First-principles data

Q: What does transition-state theory with Eckart tunneling on r²SCAN-D4//ωB97X-D3(BJ) give for the gas-phase reaction HCl + Si(OCH3)(OSiH3)3 → Si(OH)(OSiH3)3 + CH3Cl (second reactant: a molecular model of a methoxy group; surface modeled: silica) (remark: not checked against measurements)?
A: The log10 of the high-pressure-limit rate constant (cm³ molecule⁻¹ s⁻¹) at 100 °C is -42.7, the log10 of the high-pressure-limit rate constant (cm³ molecule⁻¹ s⁻¹) at 200 °C is -36.6, the log10 of the high-pressure-limit rate constant (cm³ molecule⁻¹ s⁻¹) at 300 °C is -32.5 and the log10 of the high-pressure-limit rate constant (cm³ molecule⁻¹ s⁻¹) at 400 °C is -29.7.

Task: estimate the r²SCAN+rVV10 result for an antiparallel PtSe2 homobilayer switching from AbC AcB to AbC BaC stacking by interlayer sliding (stacking written from the bottom layer up, anion sites capitalized) (remark: not checked against measurements).
Answer: change in the electrostatic potential offset (upper vacuum plateau minus lower) -161.2 mV, reversible 2D polarisation P_⊥ (half the absolute change in perpendicular dipole moment per unit area) 0.714 pC/m, energy per unit area required to separate the layers 20.21 meV/Å², interlayer slip barrier 25.08 meV per unit cell, areal sliding energy barrier 2.130 meV/Å² and maximum interfacial shear stress between the sliding layers 510 MPa

Q: What does DFT (r2SCAN) give for a freestanding 0.78-nm-thick (111)-oriented thin film of cubic RuAl in Pm-3m (conduction along [10-1] at 300 K, decomposed by atomic-sphere projection, ordered array of 6.5 chlorine adatoms per nm² on the upper face of 9 atomic layers ending in aluminum on both sides)?
A: The proportion of the total ballistic conductance G_bal in the chlorine adlayer is 2.5 %, the ballistic conductance projected onto layer 1 from the top (Al), normalised to the total is 2.2 %, the ballistic conductance projected onto layer 2 from the top (Ru), normalised to the total is 31.2 %, the ballistic conductance projected onto layer 3 from the top (Al), normalised to the total is 1.3 %, the ballistic conductance projected onto layer 4 from the top (Ru), normalised to the total is 14.1 % and the ballistic conductance projected onto layer 5 from the top (Al), normalised to the total is 0.6 %.

Task: estimate the optB88-vdW//rev-vdW-DF2 result for CH2CH adsorbed on Mo/N-terminated β-Mo2N(001) (remark: the same calculation in rev-vdW-DF2 missed its lab check).
Answer: formation energy relative to CH4(g) and H2(g) 1.37 eV

Task: estimate the B2GP-PLYP-D3(BJ)//ωB97X-D3(BJ) result for the gas-phase dissociation Si(vinyl)2 → Si(vinyl) + C2H3 (remark: not checked against measurements).
Answer: bond dissociation energy D_0 3.66 eV

Task: estimate the LAK result for interstitial H in a stack of amorphous Al2O3 between Mo(110) electrodes (1.3 Å from the electrode's outer plane at interface 1, 8.9×10¹³ per cm²) (remark: one site in one model; unstable Bader basins).
Answer: number of electrons donated to the metal gate by the defect, Bader partitioning -0.36 and Bader charge on H -0.55 e

Task: estimate the rev-vdW-DF2 result for the surface reaction N2H4(ads) + F(ads) → NH2NH(ads) + HF(ads) on Ir(111) bearing 7.8 preadsorbed F per nm² (supercell area of 1.03 nm²).
Answer: N-H bond length in the transition state (breaking bond) 2.01 Å, length of the forming H-F bond in the transition state 0.98 Å, imaginary frequency of the transition state (magnitude, rigid slab) 431 cm⁻¹, transition-state net Bader charge of the adsorbate 0.16 e and zero-point energy contribution to the forward activation barrier -0.10 eV

Q: What does DFT (r2SCAN) give for tellurium incorporated on the oxygen sublattice (Te(O)) in beta-Ga2O3 (O site in a shell of 3 Ga, mean radius 1.91 Å, charge states +1 and 0 with net moments of 1 μB and 0 μB respectively) (remark: one charge is never the lowest (negative U); such energies were too low in their lab check)?
A: The E_em for electron capture at q = +1 (vertical, if radiative) is 0.67 eV and the vertical photoionisation energy for electron release from charge state 0 is 2.53 eV.

Q: What does r²SCAN + T-matrix and Boltzmann transport give for selenium incorporated on the arsenic sublattice (Se(As)) in AlAs (defects of charge +1 at 1 × 10²⁰ cm⁻³, no scattering by free electrons or holes) (remark: this method missed its lab check on dopants that give free carriers; the defect's scattering is probably a little low; the change in the bonds probably reaches beyond the atoms calculated)?
A: The lattice thermal conductivity at room temperature with a boundary scattering length of 20 nm is 8.88 W/(m·K), the lattice thermal conductivity at room temperature with a boundary scattering length of 100 nm is 25.3 W/(m·K) and the lattice thermal conductivity at room temperature with a boundary scattering length of 1000 nm is 60.5 W/(m·K).

Q: What does DFT (r2SCAN) give for O_i in low-density a-InGaZnO4 (ρ = 4.75 g/cm³) (site-averaged, Fermi level at the conduction band minimum (n-type limit), ½O2 reference) (remark: a learned potential made the glass; not checked against measurements, and a related check on crystals missed)?
A: The defect formation energy, q = 0 is 0.74 eV and the defect formation energy, q = -2 is -1.18 eV.

Task: estimate the scalar-relativistic CCSD(T) result for the P–K pair (neutral atoms, isolated) (lowest state found, E(AB) − E(A) − E(B)) (remark: not checked against measurements).
Answer: interatomic potential energy U(r) at r = 0.6 Å 418.8 eV, interatomic potential energy U(r) at r = 0.7 Å 275.8 eV, interatomic potential energy U(r) at r = 0.8 Å 189.5 eV, interatomic potential energy U(r) at r = 0.9 Å 128.3 eV, interatomic potential energy U(r) at r = 1 Å 83.52 eV and interatomic potential energy U(r) at r = 1.1 Å 54.00 eV

Task: estimate the HSE06 on r²SCAN geometries result for an O atom (bonded to 3 In and 1 Zn; 2.55 Å from the defect) at interstitial H (charge -1; as H on metal; nearest metals Zn at 1.7 Å, In at 1.8 Å, Zn at 2.5 Å, In at 2.8 Å and Zn at 3.3 Å) in amorphous In-Zn-O with In:Zn = 1:1 (remark: such values missed their lab check; a learned potential made the glass; usually not the lowest form at this charge).
Answer: NQCC C_Q for ¹⁷O 1.62 MHz

Task: estimate the RPBE result for migration of the Mg(Al)–v(Al) pair in Al (path: the lowest for long-range travel).
Answer: barrier height for migration 0.54 eV

Q: What does ωB97M-V//ωB97X-D3(BJ) give for the gas-phase reaction Si(CH3)3(OCH3) + Si(O)(OSiH3)3 → Si(CH2)(CH3)2(OCH3) + Si(OH)(OSiH3)3 (second reactant: a molecular model of a non-bridging oxygen, which is an Si-O radical; surface modeled: silica)?
A: The Eckart tunnelling factor κ at 100 °C for the highest TS is 1, the Eckart tunnelling factor κ at 200 °C for the highest TS is 1, the Eckart tunnelling factor κ at 300 °C for the highest TS is 1 and the Eckart tunnelling factor κ at 400 °C for the highest TS is 1.

Q: What does PBE0-D3(BJ)//ωB97X-D3(BJ) give for gas-phase ligand exchange between CuCl and SiH2Cl2 to form CuH and SiHCl3 (remark: not checked against measurements)?
A: The molar reaction enthalpy Δ_rH at T = 298 K is 23.6 kJ/mol.

Q: What does rev-vdW-DF2//r²SCAN+rVV10 give for the reaction O-H* + TiCl4 → O-TiCl3* + HCl on a-HfO2 slab with 6.7 surface OH per nm² (surface cell area 1.19 nm²) (remark: r2SCAN+rVV10 missed its lab check on barriers; one patch of a glass that a learned potential made)?
A: The transition-state energy relative to the separated reactants is -1.00 eV.